Computed values

Crystal & Space group & System & Functional & Formation energy per atom [eV per atom] \\
\hline
Pd$_2$Hf$_2$Na & I4/mmm & without spin polarization & r2SCAN & -0.43 \\
Zn$_3$K$_2$O$_4$ & C2/c & - & r2SCAN & -1.59 \\
Ru$_3$TcCr$_2$Ge$_2$ & Pmmm & - & PBEsol & -0.18 \\
Cd3ZnS4 & I-42m & - & HSE06+D3 & -0.79 \\
Al$_2$ThSi$_2$ & P4/mmm & - & r2SCAN & -0.36 \\
antiperovskite Mg3AsN & Pm-3m & - & r2SCAN & -0.89 \\
Cu$_4$PdY & P$\bar{6}$m2 & - & r2SCAN & -0.32 \\
Ga$_3$Dy & Pm$\bar{3}$m & - & r2SCAN & -0.55 \\